Simulation summary

Task: estimate the r2SCAN result for scandium(III) nitride (Fm-3m) (under uniaxial tension along [110], all other stress components relaxed) (remark: past the first instability in r2SCAN).
Answer: minimum Sc–N distance at maximum stress among atoms that are neighbors in the unstrained crystal 2.1 angstrom and d_max(Sc–N) at peak stress over pairs that are neighbors at zero strain 2.63 angstrom